DFT results

Crystal & System & Functional & Remark & Result \\
\hline
a-SiO2 (4.1 OH/nm²) & reaction [C2H3O2]* + MoO2Br2 → Br* + [C2H3O2]MoO2Br at a full inhibitor layer of acetic acid (bound by AcOH + OH* → C2H3O2* + H2O; 3.4 per nm²), less one molecule per cell,, 1.45 nm² supercell & optB88-vdW//r2SCAN+rVV10 & not checked against measurements; one patch of a glass that a learned potential made; the slab has a lower form & apparent barrier (transition state vs. separated reactants) 0.91 eV; activation barrier relative to the adsorbed state 1.76 eV; reaction energy to the adsorbed products, relative to the separated reactants -0.37 eV; overall reaction energy, separated reactants to separated products 0.52 eV \\
a-Si3N4 with 4.3 NH2/nm² and 4.3 NH/nm² & reaction N-H* + Hf(NMe2)4 → N-Hf(NMe2)3* + HNMe2 (Hf(NMe2)4 = tetrakis(dimethylamido)hafnium) at a full inhibitor layer of trichloro(propyl)silane (bound by Si(nPr)Cl3 + H* → SiC3H7Cl2* + HCl; 2.6 per nm²), 1.16 nm² supercell & ωB97M-V//r2SCAN+rVV10 & not checked against measurements; an unconfirmed saddle; its edge-sharing tetrahedra may be unusually reactive; one patch of a glass that a learned potential made; the slab has a lower form & apparent barrier (transition state vs. separated reactants) 1.60 eV; activation barrier relative to the adsorbed state 2.54 eV; TS energy on the inhibited surface relative to that on the uninhibited surface, each at its best site 2.59 eV \\
clean (110) surface of tungsten & reaction [C5H7O2]* + HfCp2Cl2 → Cl* + [C5H7O2]Hf(C5H5)2Cl* (HfCp2Cl2 = dichlorobis(cyclopentadienyl)hafnium) at a full inhibitor layer of acetylacetone (enol) (bound by Hacac → C5H7O2* + ½ H2; 2.7 per nm²), 1.48 nm² supercell & optB88-vdW//r2SCAN+rVV10 & not checked against measurements; an unconfirmed saddle & apparent barrier (transition state vs. separated reactants) 1.48 eV; activation barrier relative to the adsorbed state 2.14 eV \\
clean (0001) surface of ruthenium & reaction [C6H5N]H* + RuCp2 → [C6H5N]Ru(C5H5)* + CpH (RuCp2 = bis(cyclopentadienyl)ruthenium) at a full inhibitor layer of aniline (bound by aniline → C6H6N* + ½ H2; 1.9 per nm²), 1.57 nm² supercell & r2SCAN+rVV10 & not checked against measurements & apparent barrier (transition state vs. separated reactants) 1.65 eV; activation barrier relative to the adsorbed state 2.58 eV; reaction energy to the adsorbed products, relative to the separated reactants 0.99 eV; overall reaction energy, separated reactants to separated products -0.04 eV \\